Simulation summary

Q: What does r2SCAN+rVV10 give for TaO₂(ClO₂) [P2₁]?
A: The barrier height for layer gliding is 8.18 meV/Å² and the barrier height for layer gliding (at the higher-barrier gap where there are two) is 8.18 meV/Å².